crystal, method, remark, "intrinsic activation energy of the surface step, from the adsorbed reactant [eV]", transition-state energy relative to the gas-phase reactant [eV]
splitting of SiH₃CH₃* into CH₃* and SiH₃* on the tetragonal MoSi₂(112) surface with silicon as the outermost layer, rev-vdW-DF2, this method missed its lab check; the surface itself rearranges, 1.24, 0.93